DFT results

Crystal & Theory & Work of separation [J/m²] & Shortest distance across [Å] & Interface dipole [eV] \\
\hline
I41/amd TbPO4(100) on Fm-3m ZrO2(111) & r2SCAN+rVV10 & 1.49 & 2.15 & 0.378 \\